Simulation summary

RbZnP in P6̄m2; BEEF-vdW; bulk modulus 33 GPa
Pb5Se4Te in P63/mmc; PET-OMat-S (machine-learned potential); bulk modulus 36 GPa
NbPt₆Ga in P4/mmm; PBEsol; bulk modulus 260 GPa
MgIn2SiO6 in R-3; r2SCAN; bulk modulus 163 GPa
Zr3Nb3Ge2Si in P-62m; SevenNet-0 (machine-learned potential); bulk modulus 150 GPa
zinc blende cadmium sulphide; CHGNet 0.3.0 (machine-learned potential); bulk modulus 41 GPa [observed: CdS (wurtzite, P63mc): bulk modulus 62 GPa (298 K)]
Ag₃In₂ in P3̄m1; PBEsol; bulk modulus 81 GPa
Mn6SSeTe4 in P3m1; MACE-MPA-0 (machine-learned potential); bulk modulus 38 GPa